Computed values

Within r²SCAN, Ca2Rh2Ga3 (space group C2/m, monoclinic) is found to have a reflectance (450 nm) of 44 %, a reflectance (550 nm) of 45 %, a reflectance (633 nm) of 50 % and a reflectance (650 nm) of 51 %.